Calculated properties

[r2SCAN meta-GGA] AlB2-type YB2 (P6/mmm): maximum phonon energy = 85 meV
[PBEsol + SOC] trigonal Sc4Sn2CN (P-3m1): maximum phonon energy = 74 meV